Computed values

formula  symmetry  case  functional  remark  result
EuAuAs  P63/mmc  (11-20) surface, 4.4 Å film  HISS  doubtful: it includes the strain energy of another functional's geometry  surface energy 0.91 J/m²
Ti4C2SbP  P-6m2, #187  (11-20) face, 6.3 Å thick film  PET-MAD-S 1.6 (machine-learned potential)  -  surface energy 2.26 J/m²
PtAg3  Pm-3m  Fe substituting for Pt, 1 in 8  r2SCAN+rVV10  doubtful: the run may have ended in a false, metastable or unconverged electronic or spin state  density of states within about 0.4 eV of the Fermi level 0.303 states/eV per atom; spin polarisation near the Fermi level -17.81 %
monoclinic Li2ZrO3  C2/c  -  GGA-PBEsol  -  volume 10.0 Å³ per atom